Calculated properties

1. AuNa3 (Fm-3m, cubic): GGA-PBEsol (remark: doubtful: the cell and its end members may not have kept one structure) ΔH_mix from the Im-3m end members Au and Na -140.4 meV/atom